DFT results

| Compound | Symmetry | Theory | Remark | ΔH<sub>mix</sub> relative to V<sub>2</sub>Al<sub>3</sub> (C2/m) and V<sub>2</sub>Zn<sub>3</sub> (C2/m) [meV per atom] |
|---|---|---|---|---|
| AlV<sub>4</sub>Zn<sub>5</sub> | P1 | HISS | doubtful: the cell and its end members may not have kept one structure | 94.21 |